We ran r2SCAN on HSE06 geometries on B on Si's site next to Y on Hf's site in HfSiO4 (I41/amd) (charge -1, spin 1/2, about Cs symmetry, nucleus: B with 4 O at 1.46 to 1.49 Å, part of the defect, 1.48 Å from the atom with the most spin) (remark: in a test radical the isotropic part was over 25% off the all-electron value) and found that its a_iso(¹¹B) is -21.6 MHz and its A_dip(¹¹B) (A∥ = A_iso + 2A_dip) is -2.77 MHz. When a surface Pt atom (bonded to O and 9 Pt, and to C of the adsorbate; 0.9 Å below the adsorbate-free surface's top heavy atom) beside the adsorbed product of the step Ru(dmbd)(CO)3 → C9H9O3Ru* + H* (Ru(dmbd)(CO)3 dissociates at a C-H bond of one of the diene's methyls; dmbd = 2,3-dimethylbutadiene) on Pt(111)-(2×2) with 0.25 ML of O in fcc sites (surface coverage 0.94 nm⁻²) is calculated with r2SCAN ΔSCF on r2SCAN+rVV10 geometries (remark: its lab check passed, but had no case like this; the program warned about the relaxation's electronic state; the product may have lower forms), the Pt 4f7/2 binding energy (referenced to the Fermi level, calibrated to one measured line) is 71.81 eV, the Pt 4f7/2 binding energy shift relative to the substrate peak is 0.75 eV, the initial-state component of the Pt 4f7/2 binding energy shift with respect to the substrate line is 0.52 eV and the final-state (screening) contribution to the Pt 4f7/2 binding energy shift from the substrate line is 0.23 eV. When a self-supporting film (orientation (110), thickness 1.1 nm) of Co (cobalt metal) (Fm-3m, no. 225) (9-atomic-layer film with current flowing along [1-10] at 300 K) is calculated with PBEsol (remark: not checked against measurements; a lower magnetic state may have been missed), the ballistic conductance per unit width is 19.5 G₀/nm, the conductance per unit cross-section in the ballistic limit is 1.37 ×10¹⁵ S/m², the ballistic conductance per area normalized to the bulk value is 0.823, the fraction of bulk conductivity at the same constant scattering time is 0.798 and the relative contribution of the majority spin channel to the total ballistic conductance is 42 %. We ran DD-r2SCAN on Ir incorporated on the Ga sublattice in zinc-blende gallium monophosphide (spin magnetic moments of 3 and 2 μB in charge states -1 and -2, respectively) (remark: the spin is unsure) and found that its (1-/2-) double acceptor level above the valence band is 1.87 eV and its (1-/2-) double acceptor level below the conduction band is 0.48 eV. When the etch step (*N)2(*NH)Si(NH2) + HF(g) + HF(g) → (*N)(*NH)SiF(NH2) + *NH + HF(g) (HF breaking the Si-N back bond (to *N), with a second HF as the proton's relay) on NH₂/NH-terminated β-Si₃N₄(0001) (6.0 and 6.0 nm⁻², respectively) (1.50 nm² surface cell) is calculated with ωB97M-V//r2SCAN+rVV10 (remark: r2SCAN+rVV10 missed its lab check on barriers; a higher saddle may lie on the way; the saddle covers only a later part of the step; the saddle covers only part of the step), the reverse barrier from an intermediate is 0.14 eV. When gaseous GaCl2(NEt2) (name: dichloro(diethylamido)gallium) is calculated with binary-encounter-Bethe (BEB) theory on Hartree-Fock orbitals with an ωB97M-V threshold (remark: this method missed its lab check), the peak total electron-impact ionisation cross-section is 20.9 Å². When [Hf(C₂H₃O₂)₂(H₂O)₄]²⁺ in aqueous solution (dodecahedral, singlet, ligand bound by 4 carboxyl O; ligand, in any protonation state: acetate) is calculated with B3LYP-D4/C-PCM with no outer waters, the min. Hf–O bond length (ligand carboxyl O) is 2.209 Å, the maximum Hf–O(carboxyl) bond distance is 2.237 Å, the minimum Hf–O(H2O) bond distance is 2.194 Å and the maximum Hf–O distance to coordinated water is 2.239 Å. We ran rev-vdW-DF2 on an ordered monolayer of the phosphonic acid C11H26NO3P (R-PO(OH)2 → RPO3H* + H*, R = 11-aminoundecyl, H* on a surface anion) on bare TiO₂(110) in the rutile structure (2.61 molecules per square nanometre, with 1 in the computational cell) (remark: this kind of calculation missed its lab check; sensitive to the slab's thickness; such changes were mostly too negative) and found that its work function shift relative to the uncoated surface, from the vacuum potential step in the absence of band bending is -1.32 eV. We ran RPBE//rev-vdW-DF2 on the reaction Si2H6* → SiH3SiH2* + H* on Mo(321) precovered with 7.2 Cl per nm² (1.11 nm² cell) (remark: the layer rearranges into a higher form than its reference, and a lower one may exist; an adsorbed state may be short-lived; it may split as it lands; the reactant is unbound in this method, so this means little) and found that its activation barrier relative to the adsorbed reactant is 0.05 eV. We ran rev-vdW-DF2 on the band of the C-H stretch of CH3 bonded to O (the highest in wavenumber of 3 such; one mode per cell) at the reacting site before the step OMe* + H* → MeOH (earlier: MeOH dissociates at a bond to H) on pristine Ir(111) (cell area 1.0 nm²) and found that its average length of the stretching bonds is 1.106 Å. When Al(CH₃)Cl₂* on Al-terminated NiAl(100) is calculated with rev-vdW-DF2, the d_min(Al_ads-Al_surf) is 2.54 Å, the nearest-neighbour Cl_ads–Al_surf distance is 2.34 Å, the Al–C bond length in the adsorbate is 1.96 Å, the C–H bond length in the adsorbate is 1.10 Å and the Al–Cl bond length in the adsorbate is 2.39 Å. When gaseous CoOI2 (name: diiodooxocobalt) is calculated with G0W0@ωB97X-D3(BJ)//ωB97X-D3(BJ) (remark: not checked against measurements; a ground state's spin is unsure), the electron binding energy of occupied level 19, numbered downward from the highest with degenerate levels taken together is 13.4 eV, the electron binding energy of occupied level 20, numbered downward from the highest with degenerate levels taken together is 14.4 eV, the electron binding energy of occupied level 21, numbered downward from the highest with degenerate levels taken together is 15.0 eV, the electron binding energy of occupied level 22, numbered downward from the highest with degenerate levels taken together is 15.4 eV, the electron binding energy of occupied level 23, numbered downward from the highest with degenerate levels taken together is 20.7 eV and the electron binding energy of occupied level 24, numbered downward from the highest with degenerate levels taken together is 21.4 eV.